Computed values

crystal; case; functional; remark; vertical PL energy, conduction band electron captured by the defect at q = -1 [eV]; vertical electron photoionization energy of the defect in charge state -2 [eV]
baddeleyite-type hafnium oxide; Os_Hf, spin-polarized, total moment 1 μB at charge state -1 and 0 μB at charge state -2; HISS; such values missed their lab check; 0.16; 2.36